Compound; Space group; Method; Result
pentahydrite (MgSO4·5H2O); -; r2SCAN+rVV10; calculated minimum vertical gap between the valence and conduction bands 6.12 eV
SbClF8; #2; r2SCAN+rVV10; "electron effective mass me* at 15° to [11−1] 2.1 mₑ; electron effective mass me* at 4° to [1−10] 3.0 mₑ; electron effective mass me* at 11° to [111] 5.1 mₑ"